According to DFT-PBE, Pt3Pb2TeS (R3m) (-1.5% biaxial strain in the (0001) plane) has an εzz (z normal to the (0001) plane) of 1.514 %.